Q: What does r2SCAN give for a neutral Cu monovacancy in copper cadmium indium selenide (Cu2CdIn2Se5) (C222_1, #20) (Cu-rich)?
A: The formation energy is 0.4 eV.